Simulation summary

When monoclinic Rb3CsO4 (space group C2, monoclinic) is calculated with DFT-r2SCAN, the mean nearest-neighbour (NN) distance of cesium for a coordination number of 6 is 2.948 Å and the mean nearest-neighbour (NN) distance of rubidium for a coordination number of 6 is 2.868 Å.
When monoclinic TlKCs2F4 (space group Cm, monoclinic) is calculated with DFT-r2SCAN, the mean nearest-neighbour (NN) distance of cesium for a coordination number of 6 is 2.953 Å and the mean nearest-neighbour (NN) distance of potassium for a coordination number of 6 is 2.925 Å.
We ran DFT-r2SCAN on monoclinic InTlCs2Te2 (space group Pm, monoclinic) and found that its mean nearest-neighbour (NN) distance of cesium for a coordination number of 6 is 3.846 Å.